{"compound": "Ca3Ge2In3Ni(10-10) slab", "space_group": "No. 189", "system": "18.9 Å thick", "method": "DFT (LDA)", "work function Φ [eV]": 3.4}
{"compound": "GeHfNi(100) slab", "space_group": "No. 62", "system": "12.9 Å thick", "method": "SG4", "work function Φ [eV]": 4.5}
{"compound": "AsSZr", "space_group": "No. 12", "system": "V_{Zr}× defect, 30 atoms per supercell", "method": "r²SCAN+SOC", "density of states within about 0.4 eV of the Fermi energy [states/eV per atom]": 0.259}
{"compound": "OS2Sb2(110) slab", "space_group": "No. 36", "system": "11.1 Å thick", "method": "HSEsol", "VBM depth below vacuum [eV]": 6.1}
{"compound": "GePtTe(010) slab", "space_group": "No. 29", "system": "12.6 Å thick", "method": "DFT-PBEsol", "γ_surf [J m-2]": 0.7}
{"compound": "CrGaSe3", "space_group": "No. 11", "system": "two-dimensional crystal, 1L nanosheet", "method": "DFT (r2SCAN)", "remark": "doubtful", "effective mass of electrons [m0]": 1.07}
{"compound": "GdO4Sr2", "space_group": "No. 55", "method": "DFT-PBEsol", "wavenumber of the lowest-lying optical phonon at the Brillouin zone centre (negative if imaginary) [cm^-1]": 80.11}
{"compound": "WMoNbC3", "space_group": "Pm", "method": "DFT-PBEsol", "remark": "doubtful: it relaxed to a cell whose proportions differ from the given one's by over 8%", "density of states within about 0.4 eV of the Fermi energy [states/eV per atom]": 0.455, "VRH shear modulus G [GPa]": 206.4, "E_Hill [GPa]": 517.8, "ν (Hill average)": 0.255, "longitudinal sound speed in the polycrystalline material [km/s]": 7.654, "polycrystalline transverse sound velocity [km/s]": 4.392}
{"compound": "F4Tl2Zn", "space_group": "No. 139", "method": "DFT (r2SCAN)", "E_form [eV per atom]": -2.2}
{"compound": "AgAuIn", "system": "(001) slab, around 9 angstroms thick, outermost gold swapped out for copper", "method": "DFT (r2SCAN)", "remark": "doubtful", "work function Φ [eV]": 4.3}
{"compound": "Ge2LaRhZn", "space_group": "No. 119", "method": "r²SCAN+SOC", "E_form [eV per atom]": -0.7}
{"compound": "CuLu3O6", "space_group": "No. 2", "method": "hybrid DFT (HSE06)", "volume per atom [Å3/atom]": 12}
{"compound": "AsLaPt", "space_group": "No. 194", "system": "V_{As}× defect, 36-atom host supercell, chemical potentials taken from the elemental phases", "method": "PET-OMAD-S (machine-learned potential)", "formation energy [eV]": 2.8}
{"compound": "ClLi", "system": "(110) slab, around 12 angstroms thick, outermost lithium swapped out for copper", "method": "DFT-PBEsol", "VBM depth below vacuum [eV]": 6.5}
{"compound": "L12 FeNi3", "space_group": "Pm-3m", "method": "MACE-MPA-0 (machine-learned potential)", "compression modulus [GPa]": 212}
{"compound": "NbPd2Si2W(010) slab", "space_group": "No. 11", "system": "5.5 Å thick", "method": "hybrid DFT (HSE06)", "density of states within about 0.2 eV of the Fermi energy [states/eV per atom]": 0.445}